Calculated properties

Calculations on an ordered monolayer of the carboxylic acid C11H5F17O2 (R-COOH → RCOO* + ½ H2, R = 1H,1H,2H,2H-perfluorodecyl) on adsorbate-free Au(111) surface (1-molecule cell, 2.75 molecules/nm²) with BEEF-vdW on rev-vdW-DF2 geometries (remark: this kind of calculation missed its lab check; such changes were mostly too negative; without the herringbone reconstruction) yield a Φ_coated − Φ_uncoated of 0.42 eV.

Calculations on an ordered monolayer of the amine C12H27N (R-NH2 → RNH2*, R = dodecyl) on unpassivated θ-TaN(0001), Ta-terminated (2-molecule cell, 3.84 molecules/nm²) with r2SCAN+rVV10 on rev-vdW-DF2 geometries (remark: this kind of calculation missed its lab check; such changes were mostly too negative) yield a Φ_coated − Φ_uncoated of -2.71 eV.

With optB88-vdW on rev-vdW-DF2 geometries, we obtain for an ordered monolayer of the thiol C10H5F17S (R-SH → RS* + ½ H2, R = 1H,1H,2H,2H-perfluorodecyl) on adsorbate-free Pt(111) surface (1-molecule cell, 2.5 molecules/nm²) (remark: this kind of calculation missed its lab check; such changes were mostly too negative; noisy by about 0.05 eV) a Φ_coated − Φ_uncoated of -0.72 eV.

Calculations on an ordered monolayer of the amine C18H39N (R-NH2 → RNH2*, R = octadecyl) on clean β-Ga2O3 (010) surface (3-molecule cell, 4.37 molecules/nm²) with rev-vdW-DF2 (remark: this kind of calculation missed its lab check; such changes were mostly too negative; includes a rearrangement of the surface) yield a change in work function after coating, taken as the vacuum-level step with band bending neglected of -2.47 eV.

With r2SCAN+rVV10 on rev-vdW-DF2 geometries, we obtain for an ordered monolayer of the carboxylic acid C13H26O2 (R-COOH → RCOO* + ½ H2, R = dodecyl) on bare RuAl(110) (3.19 molecules per nm², 2 per cell) (remark: this kind of calculation missed its lab check; r2SCAN+rVV10's magnetism here may be an artefact; such changes were mostly too negative) a Φ_coated − Φ_uncoated of -1.10 eV.

Calculations on an ordered monolayer of the phosphonic acid C12H27O3P (R-PO(OH)2 → RPO3H* + ½ H2, R = dodecyl) on adsorbate-free Nb(110) surface (1-molecule cell, 4.34 molecules/nm²) with BEEF-vdW on rev-vdW-DF2 geometries (remark: this kind of calculation missed its lab check; such changes were mostly too negative) yield a Φ_coated − Φ_uncoated of -2.22 eV.

With BEEF-vdW on rev-vdW-DF2 geometries, we obtain for an ordered monolayer of the sulfonic acid C6H6O3S (R-SO3H → RSO3* + ½ H2, R = phenyl) on adsorbate-free Al(111) surface (2-molecule cell, 4.84 molecules/nm²) (remark: this kind of calculation missed its lab check; such changes were mostly too negative; a thicker slab binds a little more weakly) a Φ_coated − Φ_uncoated of -1.94 eV.

Calculations on an ordered monolayer of the carboxylic acid C12H24O3 (R-COOH → RCOO* + H*, R = 11-hydroxyundecyl, H* on a surface anion) on HfO2(001) (monoclinic, clean surface) (2-molecule cell, 2.53 molecules/nm²) with BEEF-vdW on rev-vdW-DF2 geometries (remark: this kind of calculation missed its lab check; such changes were mostly too negative; the surface may rebuild to a lower form; includes a rearrangement of the surface) yield a change in work function after coating, taken as the vacuum-level step with band bending neglected of -1.65 eV.

Calculations on an ordered monolayer of the amine C6H7N (R-NH2 → RNH2*, R = phenyl) on bare ZrN(100) surface (2-molecule cell, 4.77 molecules/nm²) with BEEF-vdW on rev-vdW-DF2 geometries (remark: this kind of calculation missed its lab check; such changes were mostly too negative; its size may be too small, as electrons may leak into the layer) yield a Φ_coated − Φ_uncoated of -0.81 eV.

With optB88-vdW on rev-vdW-DF2 geometries, we obtain for an ordered monolayer of the thiol C11H24S (R-SH → RS* + H*, R = undecyl, H* on a surface anion) on bare AlN(10-10) surface (1-molecule cell, 3.24 molecules/nm²) (remark: this kind of calculation missed its lab check; such changes were mostly too negative) a change in work function after coating, taken as the vacuum-level step with band bending neglected of -0.85 eV.

With r2SCAN+rVV10 on rev-vdW-DF2 geometries, we obtain for an ordered monolayer of the amine C6H7N (R-NH2 → RNH2*, R = phenyl) on bare Ru(10-10) (3.49 molecules per nm², 2 per cell) (remark: this kind of calculation missed its lab check; such changes were mostly too negative; a ring has leant over, and binds through its carbons) a Φ_coated − Φ_uncoated of -2.02 eV.

Calculations on an ordered monolayer of the amine C18H39N (R-NH2 → RNH2*, R = octadecyl) on bare tetragonal SrTiO3(001), SrO-ended (3.3 molecules per nm², 1 per cell) with optB88-vdW on rev-vdW-DF2 geometries (remark: this kind of calculation missed its lab check; such changes were mostly too negative) yield a change in work function after coating, taken as the vacuum-level step with band bending neglected of 0.19 eV.

Calculations on an ordered monolayer of the aminosilane C16H37NSi (O-H* + R-SiMe2(NMe2) → O-SiMe2R* + HNMe2, R = dodecyl) on hydroxylated monoclinic ZrO2(-111) surface carrying 4.5 bridging OH per nm² (1-molecule cell, 2.25 molecules/nm²) with r2SCAN+rVV10 on rev-vdW-DF2 geometries (remark: this kind of calculation missed its lab check; such changes were mostly too negative; includes a rearrangement of the surface) yield a change in work function after coating, taken as the vacuum-level step with band bending neglected of 0.18 eV.

With r2SCAN+rVV10 on rev-vdW-DF2 geometries, we obtain for an ordered monolayer of the phosphonic acid C12H24F3O3P (R-PO(OH)2 → RPO3H* + ½ H2, R = 12,12,12-trifluorododecyl) on adsorbate-free Co(0001) surface (1-molecule cell, 3.81 molecules/nm²) (remark: this kind of calculation missed its lab check; such changes were mostly too negative) a Φ_coated − Φ_uncoated of -0.24 eV.

With optB88-vdW on rev-vdW-DF2 geometries, we obtain for an ordered monolayer of the carboxylic acid C9H18O2 (R-COOH → RCOO* + ½ H2, R = octyl) on bare (001) face of tetragonal W2N adopting the β-Mo2N structure (1-molecule cell, 5.46 molecules/nm²) (remark: this kind of calculation missed its lab check; such changes were mostly too negative; noisy by about 0.05 eV) a Φ_coated − Φ_uncoated of -1.52 eV.

With BEEF-vdW on rev-vdW-DF2 geometries, we obtain for an ordered monolayer of the amine C10H6F17N (R-NH2 → RNH2*, R = 1H,1H,2H,2H-perfluorodecyl) on bare rutile SnO2(110) (2-molecule cell, 3.11 molecules/nm²) (remark: this kind of calculation missed its lab check; sensitive to the slab's thickness; such changes were mostly too negative) a change in work function after coating, taken as the vacuum-level step with band bending neglected of -1.35 eV.

With BEEF-vdW on rev-vdW-DF2 geometries, we obtain for an ordered monolayer of the amine C6H7N (R-NH2 → RNH2*, R = phenyl) on adsorbate-free Ir(111) surface (2-molecule cell, 4.49 molecules/nm²) (remark: this kind of calculation missed its lab check; such changes were mostly too negative; not every molecule is bonded to the surface) a Φ_coated − Φ_uncoated of -1.96 eV.

Calculations on an ordered monolayer of the phosphonic acid C6H2F5O3P (R-PO(OH)2 → RPO3H* + ½ H2, R = pentafluorophenyl) on adsorbate-free Rh(111) surface (2-molecule cell, 3.22 molecules/nm²) with r2SCAN+rVV10 on rev-vdW-DF2 geometries (remark: this kind of calculation missed its lab check; such changes were mostly too negative) yield a Φ_coated − Φ_uncoated of -0.43 eV.

Calculations on an ordered monolayer of the alcohol C10H5F17O (R-OH → RO* + ½ H2, R = 1H,1H,2H,2H-perfluorodecyl) on bare TiN(100) (2.8 molecules per nm², 1 per cell) with BEEF-vdW on rev-vdW-DF2 geometries (remark: this kind of calculation missed its lab check; such changes were mostly too negative) yield a Φ_coated − Φ_uncoated of 0.92 eV.

Calculations on an ordered monolayer of the aminosilane C12H29NSi (O-H* + R-SiMe2(NMe2) → O-SiMe2R* + HNMe2, R = octyl) on hydroxylated α-Al2O3(1-102) with terminal and bridging OH densities of 4.1 and 4.1 nm⁻² respectively (2-molecule cell, 2.74 molecules/nm²) with BEEF-vdW on rev-vdW-DF2 geometries (remark: this kind of calculation missed its lab check; such changes were mostly too negative) yield a change in work function after coating, taken as the vacuum-level step with band bending neglected of 0.19 eV.

Calculations on an ordered monolayer of the amine C10H6F17N (R-NH2 → RNH2*, R = 1H,1H,2H,2H-perfluorodecyl) on adsorbate-free Pd(111) surface (1-molecule cell, 2.54 molecules/nm²) with rev-vdW-DF2 (remark: this kind of calculation missed its lab check; r2SCAN+rVV10's magnetism here may be an artefact; such changes were mostly too negative) yield a Φ_coated − Φ_uncoated of -1.31 eV.

Calculations on an ordered monolayer of the sulfonic acid C8H18O3S (R-SO3H → RSO3* + H*, R = octyl, H* on a surface anion) on bare rutile GeO2(110) (2-molecule cell, 3.74 molecules/nm²) with BEEF-vdW on rev-vdW-DF2 geometries (remark: this kind of calculation missed its lab check; sensitive to the slab's thickness; such changes were mostly too negative) yield a change in work function after coating, taken as the vacuum-level step with band bending neglected of -1.50 eV.

Calculations on an ordered monolayer of the thiol C8H18S (R-SH → RS* + ½ H2, R = octyl) on adsorbate-free Re(0001) surface (1-molecule cell, 5.08 molecules/nm²) with r2SCAN+rVV10 on rev-vdW-DF2 geometries (remark: this kind of calculation missed its lab check; such changes were mostly too negative) yield a Φ_coated − Φ_uncoated of -1.77 eV.

Calculations on an ordered monolayer of the carboxylic acid C5H10O2 (R-COOH → RCOO* + H*, R = butyl, H* on a surface anion) on bare RuO2(110) surface (2-molecule cell, 5.1 molecules/nm²) with optB88-vdW on rev-vdW-DF2 geometries (remark: this kind of calculation missed its lab check; r2SCAN+rVV10's magnetism here may be an artefact; such changes were mostly too negative; noisy by about 0.05 eV; not every molecule is bonded to the surface; protons moved, so the layer isn't quite the equation's product; without spin, though the layer may be magnetic) yield a Φ_coated − Φ_uncoated of -1.33 eV.

With BEEF-vdW on rev-vdW-DF2 geometries, we obtain for an ordered monolayer of the carboxylic acid C7HF5O2 (R-COOH → RCOO* + H*, R = pentafluorophenyl, H* on a surface anion) on bare wurtzite ZnO(10-10) (2.39 molecules per nm², 2 per cell) (remark: this kind of calculation missed its lab check; such changes were mostly too negative) a change in work function after coating, taken as the vacuum-level step with band bending neglected of -0.04 eV.

With rev-vdW-DF2, we obtain for an ordered monolayer of the silanetriol C10H7F17O3Si (O-H* + R-Si(OH)3 → O-Si(OH)2R* + H2O, R = 1H,1H,2H,2H-perfluorodecyl) on Si(111), with one OH on each top Si atom (2-molecule cell, 2.23 molecules/nm²) (remark: this kind of calculation missed its lab check; such changes were mostly too negative; the silanes aren't cross-linked) a change in work function after coating, taken as the vacuum-level step with band bending neglected of 0.55 eV.

Calculations on an ordered monolayer of the carboxylic acid C12H22O2 (R-COOH → RCOO* + ½ H2, R = undec-10-enyl) on bare Mo(110) (3.58 molecules per nm², 1 per cell) with BEEF-vdW on rev-vdW-DF2 geometries (remark: this kind of calculation missed its lab check; such changes were mostly too negative; a carboxylate has bent over, and binds through its carbon too) yield a Φ_coated − Φ_uncoated of -0.43 eV.

With rev-vdW-DF2, we obtain for an ordered monolayer of the alcohol C10H5F17O (R-OH → RO* + ½ H2, R = 1H,1H,2H,2H-perfluorodecyl) on bare Cu(111) (3.64 molecules per nm², 2 per cell) (remark: this kind of calculation missed its lab check; such changes were mostly too negative) a Φ_coated − Φ_uncoated of 0.73 eV.

Calculations on an ordered monolayer of the thiol C11H24OS (R-SH → RS* + H*, R = 11-hydroxyundecyl, H* on a surface anion) on bare rutile TiO2(110) (2-molecule cell, 5.23 molecules/nm²) with r2SCAN+rVV10 on rev-vdW-DF2 geometries (remark: this kind of calculation missed its lab check; sensitive to the slab's thickness; such changes were mostly too negative; not every molecule is bonded to the surface; protons moved, so the layer isn't quite the equation's product) yield a change in work function after coating, taken as the vacuum-level step with band bending neglected of 0.93 eV.

Calculations on an ordered monolayer of the phosphonic acid C11H25O3P (R-PO(OH)2 → RPO3H* + ½ H2, R = undecyl) on adsorbate-free Ta(110) surface (2-molecule cell, 5.21 molecules/nm²) with rev-vdW-DF2 (remark: this kind of calculation missed its lab check; such changes were mostly too negative) yield a Φ_coated − Φ_uncoated of -2.79 eV.

With BEEF-vdW on rev-vdW-DF2 geometries, we obtain for an ordered monolayer of C6H6O (R-OH → RO* + H*, R = phenyl, H* on a surface anion) on bare GaN(10-10) surface (1-molecule cell, 3.04 molecules/nm²) (remark: this kind of calculation missed its lab check; such changes were mostly too negative) a change in work function after coating, taken as the vacuum-level step with band bending neglected of -0.79 eV.

With r2SCAN+rVV10 on rev-vdW-DF2 geometries, we obtain for an ordered monolayer of the phosphonic acid C10H6F17O3P (R-PO(OH)2 → RPO3H* + ½ H2, R = 1H,1H,2H,2H-perfluorodecyl) on bare Ni(111) (2.75 molecules per nm², 1 per cell) (remark: this kind of calculation missed its lab check; such changes were mostly too negative) a Φ_coated − Φ_uncoated of 0.05 eV.